Simulation summary

IrMoTaV in F-43m, #216; DFT (PBEsol); K0 271 GPa
Zn6AgTi in P4/mmm, #123; PET-MAD-S 1.6 (machine-learned potential); K0 94 GPa